DFT results

Crystal	Theory	Remark	Result
P42/mnm CoF2(110) on Pnma SrZnO2(101)	r2SCAN+rVV10	-	ideal work of separation (W_sep) 1.09 J/m2; minimum interfacial distance 1.94 Å; potential step due to the interface dipole 1.61 eV
I41md NbP(101) on Fm-3m Al(111), fit 4	r2SCAN+rVV10	-	ideal work of separation (W_sep) 2.32 J/m2; minimum interfacial distance 2.30 Å; contact potential difference 0.403 eV
bilayer NbS3	r2SCAN+rVV10	this method failed a lab check: work of separation	work of adhesion (W_ad) 0.329 J/m2
P312 SrGeTeO6(0001) on P63/mmc BN(0001)	r2SCAN+rVV10	-	ideal work of separation (W_sep) 0.348 J/m2; minimum interfacial distance 2.98 Å; potential step due to the interface dipole -0.134 eV
F-43m AlP(110) on Fm-3m Rb2S(110), fit 2	r2SCAN+rVV10	-	ideal work of separation (W_sep) 0.604 J/m2; minimum interfacial distance 2.25 Å; potential step due to the interface dipole 2.47 eV
tetragonal Sr2Nb5O9(001)/hexagonal Ru(10-10) junction	r2SCAN+rVV10	-	ideal work of separation (W_sep) 2.79 J/m2; minimum interfacial distance 2.20 Å; contact potential difference -1.87 eV
Pnma Ni2Si(001) on F-43m ZrCoBi(110)	r2SCAN+rVV10	this method failed a lab check: work of separation	ideal work of separation (W_sep) 3.03 J/m2
hexagonal KSnAs(10-10)/orthorhombic LaYO3(001) junction	r2SCAN+rVV10	-	ideal work of separation (W_sep) 0.977 J/m2; minimum interfacial distance 2.11 Å; potential step due to the interface dipole 0.0879 eV
Y2Si2O7(111) covered by Ag(001)	r2SCAN+rVV10	this method failed a lab check: a work of adhesion's change between two substrates	separation work 0.650 J/m2; adhesion energy W_ad (capped at twice the metal's surface energy) 0.653 J/m2; θ_c 120 degrees
tetragonal ZrO2(100)/tetragonal MgF2(110) junction	r2SCAN+rVV10	-	ideal work of separation (W_sep) 0.934 J/m2; minimum interfacial distance 2.04 Å; potential step due to the interface dipole -1.14 eV
cubic HfC(100)/hexagonal Zr(0001) junction	r2SCAN+rVV10	-	ideal work of separation (W_sep) 3.07 J/m2; minimum interfacial distance 2.29 Å; contact potential difference -0.163 eV
tetragonal ZrH2(101)/tetragonal Hf3Ge2(100) junction	r2SCAN+rVV10	-	ideal work of separation (W_sep) 2.20 J/m2; minimum interfacial distance 1.95 Å; contact potential difference 0.432 eV